Relaxed structures from a DFT study of B on Al's site next to Ge on Al's site in AlN (P63mc)

They can include metastable forms, forms that only their symmetry keeps from distorting, and reference structures, such as a clean host or a free molecule. Many lattices were held, and may come from another functional. Learned potentials proposed many of the starting structures, and made any amorphous part.

A supercell with the defect (34 Al, 1 B, 1 Ge and 36 N atoms, charge +1), relaxed in r2SCAN:
72
Lattice="-7.7678 -2.6908 -4.9789 7.7678 2.6908 -4.9789 4.6607 -8.0725 4.9789" pbc="T T T"
N -1.535 -0.9 -8.055
N 1.593 -0.911 -8.046
Al -0.004 -1.805 -7.451
N -1.558 -4.48 -5.607
N 1.569 -4.464 -5.56
N 4.65 -4.495 -5.569
N -3.101 -1.804 -5.609
N 0.037 -1.789 -5.558
N 3.256 -1.711 -5.514
N 4.67 0.687 -5.495
Al 1.558 -6.283 -4.972
Al 4.65 -6.296 -4.977
Al -3.101 -3.586 -5.02
Al -0.005 -3.59 -4.976
Al 3.134 -3.583 -4.957
Al -1.551 -0.903 -4.982
Al 1.581 -0.871 -4.959
Al 6.213 1.745 -4.969
B 4.72 -0.863 -4.931
N 4.665 -0.894 -3.296
N -1.56 -6.256 -3.065
N 1.554 -6.275 -3.073
N 4.663 -6.289 -3.076
N 7.793 -6.289 -3.066
N -4.661 -6.239 -3.069
N -3.119 -3.595 -3.109
N -0.027 -3.593 -3.065
N 3.104 -3.588 -3.074
N 6.21 -3.596 -3.073
N -1.566 -0.918 -3.068
N 1.557 -0.892 -3.078
N 7.768 -0.891 -3.078
Al 3.128 -1.782 -2.55
Al -3.09 -7.186 -2.481
Al -0.002 -7.167 -2.485
Al 3.103 -7.179 -2.482
Al 6.223 -7.151 -2.481
Al 1.541 -4.484 -2.487
Al 4.658 -4.492 -2.481
Al 7.772 -4.485 -2.485
Al 0.003 -1.794 -2.487
Al 6.2 -1.791 -2.546
Al 9.302 -1.795 -2.476
Al 4.664 0.885 -2.547
Ge -4.622 -4.464 -2.435
Al -1.572 -4.474 -2.442
Al -3.102 -1.815 -2.442
N -1.55 -9.865 -0.578
N 3.098 -7.178 -0.581
N 6.215 -7.174 -0.591
N -0.028 -7.144 -0.58
N 1.518 -4.472 -0.581
N 4.65 -4.485 -0.577
N 7.78 -4.513 -0.581
N 10.859 -4.523 -0.585
N 0.014 -1.788 -0.587
N 3.126 -1.783 -0.636
N -1.732 -4.377 -0.516
Al 0.009 -8.959 -0.005
Al 1.543 -6.27 0.005
Al 4.654 -6.282 0.005
Al 7.783 -6.326 0.014
Al -1.598 -6.247 0.014
Al -0.048 -3.568 0.009
Al 3.094 -3.572 -0.037
Al 6.218 -3.588 -0.004
Al 1.573 -0.898 -0.035
N 1.558 -6.267 1.907
N 4.654 -6.279 1.907
N 7.766 -6.274 1.906
Al 3.1 -7.187 2.494
Al 6.215 -7.169 2.498

A supercell with the defect (34 Al, 1 B, 1 Ge and 36 N atoms, charge +1), relaxed in HSE06:
72
Lattice="-7.7678 -2.6908 -4.9789 7.7678 2.6908 -4.9789 4.6607 -8.0725 4.9789" pbc="T T T"
N -1.534 -0.902 -8.054
N 1.601 -0.914 -8.04
Al -0.002 -1.805 -7.451
N -1.558 -4.479 -5.609
N 1.57 -4.461 -5.559
N 4.65 -4.495 -5.569
N -3.1 -1.805 -5.61
N 0.04 -1.789 -5.557
N 3.269 -1.703 -5.517
N 4.668 0.68 -5.494
Al 1.559 -6.282 -4.973
Al 4.649 -6.297 -4.977
Al -3.101 -3.586 -5.02
Al -0.005 -3.589 -4.976
Al 3.137 -3.58 -4.957
Al -1.55 -0.904 -4.983
Al 1.584 -0.87 -4.959
Al 6.21 1.742 -4.969
B 4.708 -0.87 -4.94
N 4.662 -0.897 -3.304
N -1.56 -6.256 -3.065
N 1.554 -6.275 -3.073
N 4.663 -6.29 -3.075
N 7.794 -6.289 -3.066
N -4.66 -6.231 -3.063
N -3.123 -3.597 -3.108
N -0.027 -3.593 -3.064
N 3.104 -3.588 -3.074
N 6.21 -3.596 -3.073
N -1.566 -0.919 -3.068
N 1.557 -0.892 -3.078
N 7.768 -0.891 -3.078
Al 3.128 -1.781 -2.551
Al 4.664 0.882 -2.55
Al -3.091 -7.185 -2.481
Al -0.002 -7.167 -2.486
Al 3.103 -7.18 -2.483
Al 6.223 -7.151 -2.481
Al 1.541 -4.483 -2.486
Al 4.658 -4.492 -2.481
Al 7.772 -4.485 -2.485
Al 0.003 -1.794 -2.487
Al 6.197 -1.79 -2.55
Al 9.302 -1.793 -2.476
Ge -4.618 -4.461 -2.435
Al -1.573 -4.474 -2.441
Al -3.101 -1.816 -2.442
N -1.55 -9.865 -0.577
N 3.098 -7.178 -0.58
N 6.215 -7.173 -0.591
N -0.028 -7.143 -0.58
N 1.516 -4.471 -0.579
N 4.648 -4.484 -0.576
N 7.781 -4.513 -0.581
N 10.858 -4.525 -0.584
N 0.014 -1.788 -0.586
N 3.126 -1.783 -0.635
N -1.739 -4.375 -0.515
Al 0.009 -8.959 -0.006
Al 1.543 -6.27 0.005
Al 4.654 -6.282 0.005
Al 7.784 -6.327 0.014
Al -1.599 -6.246 0.014
Al -0.052 -3.568 0.009
Al 3.093 -3.571 -0.036
Al 6.218 -3.588 -0.005
Al 1.573 -0.898 -0.033
N 1.559 -6.266 1.908
N 4.653 -6.278 1.908
N 7.766 -6.274 1.906
Al 3.1 -7.187 2.494
Al 6.215 -7.169 2.499

A supercell with the defect (34 Al, 1 B, 1 Ge and 36 N atoms, charge +1), relaxed in PBEsol:
72
Lattice="-7.7678 -2.6908 -4.9789 7.7678 2.6908 -4.9789 4.6607 -8.0725 4.9789" pbc="T T T"
N -1.534 -0.902 -8.054
N 1.599 -0.913 -8.041
Al -0.002 -1.804 -7.452
N -1.558 -4.479 -5.61
N 1.571 -4.459 -5.558
N 4.65 -4.496 -5.569
N -3.099 -1.805 -5.611
N 0.043 -1.789 -5.556
N 3.279 -1.697 -5.507
N 4.667 0.675 -5.492
Al 1.559 -6.28 -4.974
Al 4.648 -6.298 -4.978
Al -3.1 -3.586 -5.019
Al -0.005 -3.59 -4.976
Al 3.138 -3.578 -4.956
Al -1.549 -0.905 -4.984
Al 1.587 -0.87 -4.958
Al 6.207 1.74 -4.97
B 4.702 -0.873 -4.941
N 4.66 -0.897 -3.308
N -1.56 -6.255 -3.066
N 1.554 -6.274 -3.073
N 4.662 -6.29 -3.075
N 7.795 -6.288 -3.067
N -4.661 -6.233 -3.065
N -3.119 -3.595 -3.109
N -0.028 -3.593 -3.064
N 3.104 -3.588 -3.071
N 6.209 -3.597 -3.072
N -1.566 -0.919 -3.069
N 1.557 -0.891 -3.076
N 7.766 -0.891 -3.078
Al 6.194 -1.789 -2.55
Al 4.664 0.879 -2.551
Al -3.091 -7.185 -2.483
Al -0.002 -7.167 -2.487
Al 3.102 -7.18 -2.483
Al 6.224 -7.151 -2.483
Al 1.541 -4.483 -2.486
Al 4.658 -4.493 -2.481
Al 7.772 -4.484 -2.486
Al 0.004 -1.794 -2.487
Al 3.13 -1.78 -2.549
Al 9.301 -1.793 -2.477
Ge -4.617 -4.461 -2.433
Al -1.573 -4.474 -2.438
Al -3.101 -1.815 -2.439
N -1.549 -9.864 -0.576
N 3.098 -7.179 -0.58
N 6.216 -7.172 -0.592
N -0.029 -7.142 -0.58
N 1.514 -4.471 -0.579
N 4.648 -4.485 -0.575
N 7.782 -4.513 -0.581
N 10.857 -4.527 -0.584
N 0.013 -1.788 -0.586
N 3.127 -1.782 -0.635
N -1.745 -4.374 -0.513
Al 0.011 -8.958 -0.007
Al 1.543 -6.27 0.004
Al 4.655 -6.283 0.004
Al 7.787 -6.327 0.012
Al -1.599 -6.244 0.013
Al -0.055 -3.57 0.007
Al 3.091 -3.571 -0.036
Al 6.218 -3.588 -0.006
Al 1.573 -0.899 -0.033
N 1.559 -6.266 1.908
N 4.653 -6.279 1.908
N 7.767 -6.273 1.906
Al 3.1 -7.188 2.493
Al 6.215 -7.169 2.499

A supercell with the defect (34 Al, 1 B, 1 Ge and 36 N atoms, charge +1), relaxed in RPBE:
72
Lattice="-7.7678 -2.6908 -4.9789 7.7678 2.6908 -4.9789 4.6607 -8.0725 4.9789" pbc="T T T"
N -1.536 -0.901 -8.054
N 1.592 -0.91 -8.045
Al -0.004 -1.805 -7.452
N -1.557 -4.48 -5.61
N 1.571 -4.46 -5.558
N 4.65 -4.496 -5.569
N -3.099 -1.804 -5.611
N 0.042 -1.789 -5.556
N 3.275 -1.699 -5.5
N 4.667 0.678 -5.493
Al 1.559 -6.28 -4.974
Al 4.648 -6.297 -4.978
Al -3.099 -3.585 -5.021
Al -0.005 -3.59 -4.976
Al 3.137 -3.579 -4.955
Al -1.549 -0.904 -4.984
Al 1.585 -0.87 -4.957
Al 6.207 1.741 -4.971
B 4.704 -0.872 -4.938
N 4.661 -0.897 -3.302
N -1.56 -6.255 -3.066
N 1.554 -6.274 -3.074
N 4.662 -6.289 -3.075
N 7.795 -6.288 -3.067
N -4.661 -6.241 -3.068
N -3.114 -3.592 -3.112
N -0.027 -3.593 -3.064
N 3.104 -3.588 -3.07
N 6.21 -3.597 -3.072
N -1.566 -0.918 -3.069
N 1.557 -0.892 -3.075
N 7.767 -0.891 -3.078
Al 4.664 0.88 -2.55
Al -3.09 -7.186 -2.483
Al -0.002 -7.167 -2.487
Al 3.102 -7.18 -2.483
Al 6.223 -7.15 -2.483
Al 1.541 -4.483 -2.486
Al 4.658 -4.493 -2.481
Al 7.772 -4.485 -2.486
Al 0.003 -1.794 -2.487
Al 3.13 -1.78 -2.548
Al 6.195 -1.789 -2.549
Al 9.301 -1.795 -2.477
Ge -4.618 -4.462 -2.434
Al -1.571 -4.475 -2.438
Al -3.1 -1.813 -2.44
N -1.549 -9.864 -0.576
N 3.098 -7.178 -0.58
N 6.216 -7.173 -0.591
N -0.029 -7.142 -0.58
N 1.514 -4.471 -0.579
N 4.649 -4.485 -0.575
N 7.782 -4.513 -0.581
N 10.857 -4.526 -0.584
N 0.013 -1.789 -0.586
N 3.127 -1.782 -0.634
N -1.742 -4.375 -0.514
Al 0.011 -8.958 -0.007
Al 1.543 -6.271 0.004
Al 4.655 -6.283 0.004
Al 7.787 -6.326 0.012
Al -1.599 -6.245 0.012
Al -0.054 -3.571 0.007
Al 3.092 -3.572 -0.038
Al 6.218 -3.588 -0.006
Al 1.572 -0.898 -0.035
N 1.559 -6.267 1.907
N 4.654 -6.28 1.907
N 7.766 -6.273 1.906
Al 3.1 -7.188 2.493
Al 6.215 -7.169 2.499
